Sc5Sb2Te2 (space group Cmce) by r²SCAN → formation energy -1.07 eV per atom
tetragonal Ba2MgAu3Sb4 (space group P-4m2) by r2SCAN+rVV10 → formation energy -0.72 eV per atom
SrCaCu2P2 (space group P-3m1) by r²SCAN → formation energy -0.98 eV per atom
LaYGa2O6 (space group Pmc21) by r²SCAN → formation energy -2.97 eV per atom
monoclinic MgAm2(BO3)2 (space group C2/m) by r²SCAN → formation energy -2.86 eV per atom
rhombohedral La2Pt6SnB (space group R-3m) by r²SCAN → formation energy -0.92 eV per atom
Rb2Y2TiSe6 (space group C2/m) by r2SCAN+rVV10 → formation energy -1.79 eV per atom
monoclinic Ti8AlBi2 (space group C2/m) by r²SCAN → formation energy -0.20 eV per atom